formula & space group & system & method & remark & energy relative to the Cm order with 50% unlike pairs [meV/atom] \\
\hline
MgZn₂O₃ & Cm & Cm ordering, 39% unlike pairs & r2SCAN+D4 & doubtful: it includes the strain energy of another functional's geometry & 7.453 \\